r²SCAN run on orthorhombic Sc5Ga2Si (Fmmm), neutral vacancy on the scandium sublattice (11-fold site), simulation box of 32 atoms finished: average nearest-neighbor outward relaxation at the defect site = -0.055 Å, largest displacement magnitude among host-lattice atoms = 0.371 Å
GGA-PBEsol run on Mo3Co2PtAl2 (Pm), neutral Mo-on-Pt antisite, 32-atom cell finished: average nearest-neighbor outward relaxation at the defect site = 0.000 Å, largest displacement magnitude among host-lattice atoms = 0.121 Å
GGA-PBEsol run on MgPrNi4 (F-43m), neutral Ni-on-Mg antisite, 24-atom cell finished: average nearest-neighbor outward relaxation at the defect site = -0.032 Å, largest displacement magnitude among host-lattice atoms = 0.148 Å
r²SCAN run on huntite-type YbAl3B4O12, neutral vacancy on the aluminum sublattice, simulation box of 40 atoms finished: average nearest-neighbor outward relaxation at the defect site = 0.155 Å, largest displacement magnitude among host-lattice atoms = 0.208 Å
r²SCAN run on rhombohedral VCoSi (R-3m), neutral silicon antisite on the cobalt site (next to 2 Si and 6 V), simulation box of 24 atoms finished: average nearest-neighbor outward relaxation at the defect site = 0.011 Å, largest displacement magnitude among host-lattice atoms = 0.094 Å
r²SCAN run on Ga3P2As (P3m1), neutral As-on-Ga antisite (site 4 of 6), 48-atom cell finished: average nearest-neighbor outward relaxation at the defect site = 0.123 Å, largest displacement magnitude among host-lattice atoms = 0.136 Å
r²SCAN run on Mg5Zn (R32), neutral Mg vacancy (next to 10 Mg and 2 Zn), 48-atom cell finished: average nearest-neighbor outward relaxation at the defect site = -0.042 Å, largest displacement magnitude among host-lattice atoms = 0.133 Å
r²SCAN run on tetragonal YNbSn (P4/nmm), neutral niobium antisite on the yttrium site, simulation box of 24 atoms finished: average nearest-neighbor outward relaxation at the defect site = -0.037 Å, largest displacement magnitude among host-lattice atoms = 0.056 Å
r²SCAN run on rhombohedral La4Te3S (R-3m), neutral vacancy on the sulfur sublattice, simulation box of 32 atoms finished: average nearest-neighbor outward relaxation at the defect site = 0.095 Å, largest displacement magnitude among host-lattice atoms = 0.096 Å
r²SCAN run on tetragonal Sr2NbO4 (I4/mmm), neutral vacancy on the niobium sublattice, simulation box of 35 atoms finished: average nearest-neighbor outward relaxation at the defect site = 0.160 Å, largest displacement magnitude among host-lattice atoms = 0.329 Å
r²SCAN run on Li2NiO6I (R3), neutral Ni vacancy, 40-atom cell finished: average nearest-neighbor outward relaxation at the defect site = 0.034 Å, largest displacement magnitude among host-lattice atoms = 0.374 Å
r²SCAN run on tetragonal Ca2Pt3AgGe4 (P-4m2), neutral vacancy on the platinum sublattice (4-fold site), simulation box of 30 atoms finished: average nearest-neighbor outward relaxation at the defect site = 0.109 Å, largest displacement magnitude among host-lattice atoms = 0.136 Å
r²SCAN run on tetragonal CrRh6Ga (P4/mmm), neutral gallium antisite on the chromium site, simulation box of 32 atoms finished: average nearest-neighbor outward relaxation at the defect site = 0.021 Å, largest displacement magnitude among host-lattice atoms = 0.023 Å
r²SCAN run on triclinic VPO4F (P-1), neutral phosphorus antisite on the vanadium site (site 2 of 2), simulation box of 28 atoms finished: average nearest-neighbor outward relaxation at the defect site = -0.215 Å, largest displacement magnitude among host-lattice atoms = 0.292 Å
r²SCAN run on tetragonal GaAlAsSb (P-4m2), neutral vacancy on the aluminum sublattice (next to 4 As), simulation box of 32 atoms finished: average nearest-neighbor outward relaxation at the defect site = -0.071 Å, largest displacement magnitude among host-lattice atoms = 0.094 Å
r²SCAN run on tetragonal Ba2CuN2 (I4/mmm), neutral vacancy on the copper sublattice, simulation box of 25 atoms finished: average nearest-neighbor outward relaxation at the defect site = 0.471 Å, largest displacement magnitude among host-lattice atoms = 0.471 Å